{"formula": "ZnCd4S2Se3", "sg": "R3m", "xc": "PET-MAD-S 1.6 (machine-learned potential)", "volume [Å³/atom]": 26.2}